Formula & Space group & Functional & Bulk elastic modulus [GPa] \\
\hline
PdNiGeSi & Pmn21 & PET-OMat-S (machine-learned potential) & 135 \\
Ba2HfO4 & Pbam & HSE12 & 108 \\
Ba3Sr3Zn2 & Immm & PET-MAD-S 1.6 (machine-learned potential) & 13 \\
CaMgSe2 & R-3m & GGA-PBEsol & 58 \\
ZrNi2Zn3 & P6/mmm & PET-OMat-S (machine-learned potential) & 133 \\
BaEuIr2Ge6 & Amm2 & GGA-PBEsol & 98 \\
Cd2Hg3SSeTe3 & Cm & GGA-PBEsol & 45 \\
cubic ScZrRuIr & F-43m, #216 & DFT-LDA & 203 \\
TiV3O6 & R3 & PET-OMat-S (machine-learned potential) & 188 \\
tetragonal Ag$_{2}$AuTlTiS$_{4}$ & P-42m, #111 & PET-OMat-S (machine-learned potential) & 38 \\
trigonal TiNb$_{2}$Ta$_{2}$N$_{5}$ & P3m1, #156 & GGA-PBEsol & 332 \\
RuCu & P4/mmm & GGA-PBEsol & 243 \\